Q: What does SevenNet-0+D3(BJ) (machine-learned potential) give for Ga4TeSe3 in P3m1 (+1% uniaxial strain along [0001], other dimensions held)?
A: The lowest optical phonon at the zone centre (negative if imaginary) is 17.24 cm⁻¹.

Task: estimate the PET-MAD-S 1.6 (machine-learned potential) result for Mg3In3Si2 in Pm.
Answer: shear modulus (Hill average) 13.10 GPa and Young's modulus (Hill average) 34.92 GPa

Q: What does DFT-PBE give for MnHfB in P-62m, hexagonal?
A: The net magnetic moment is 0.49 μB/atom.

Q: What does DFT-PBE give for ordered In0.5Ga0.5P in R3m, rhombohedral (biaxial ε∥ = -1%, (0001) plane)?
A: The hole mass (harmonic mean over directions) is 0.169 m_e, the energy relative to the unstrained cell is 2.274 meV/atom and the mean in-plane stress, positive in tension is -1.506 GPa.